Q: What does GGA-PBEsol give for the neutral N interstitial (N<sub>i</sub>) in Ag<sub>3</sub>BaSb<sub>2</sub> (P-1) (simulation box of 24 atoms)?
A: The mean density of states in a window of roughly ±0.4 eV centred on E<sub>F</sub> is 0.251 states/eV per atom.

Task: estimate the TM result for NiHf<sub>2</sub>AsP (P6<sub>3</sub>/mmc).
Answer: mean density of states in a window of roughly ±0.4 eV centred on E<sub>F</sub> 0.260 states/eV per atom